Simulation summary

## SnTiZrSe6 (P3m1)
DFT (LDA) results
DOS near EF (about ±0.2 eV): 0.177 states/eV per atom

## SnPb2STe2 (P-3m1)
mBEEF results
theoretical E_gap: 0.49 eV

## stannite ZnAg2SiSe4, biaxial ε∥ = -1%, (001) plane
TASK results
theoretical E_gap: 1.67 eV

## Bi3La6PS2 (C2/m)
PET-MAD-S 1.6 (machine-learned potential) results
cell volume per atom: 31.1 A^3/atom

## NiIn2Co5 (R3m), under biaxial strain of +2% in the (10-10) plane, other dimensions fixed
DFT-PBEsol results
DOS near EF (about ±0.2 eV): 1.126 states/eV per atom
electron spin polarization in an energy window around EF: -65.46 %
maximum local spin moment: 1.885 μ_B
energy relative to the unstrained structure: 11.05 meV/atom
average in-plane stress (tensile positive): 6.309 GPa

## Al4SiC4 (P63mc), biaxial ε∥ = -3%, (0001) plane
hybrid DFT (HSE06) results
lattice strain Δd/d0 of the (0001) planes: 0.847 %

## Ga2Au4FeMn (P4/mmm), cell parameters taken from MnFePt4Ga2
HISS results
theoretical E_gap: 0.00 eV

## Al2Co3Ta3 (R32)
hybrid DFT (HSE06) results
theoretical E_gap: 0.00 eV

## CuAlCo5 (I4mm), biaxial ε∥ = +0.8%, (001) plane
DFT-PBEsol results
lattice strain Δd/d0 of the (001) planes: -1.271 %

## In2CuAgNi2 (P3m1)
vdW-DF results
remark: doubtful: it includes the strain energy of another functional's geometry
formation energy per atom: 0.19 eV per atom

## Hf2IrRhCo2Ga2 (P-4m2)
hybrid DFT (HSE06) results
remark: doubtful: it includes the strain energy of another functional's geometry
formation energy per atom: -0.90 eV per atom

## β-oxygen (O), biaxial ε∥ = +1%, (0001) plane
r2SCAN+D3(BJ)+SOC results
theoretical E_gap: 2.50 eV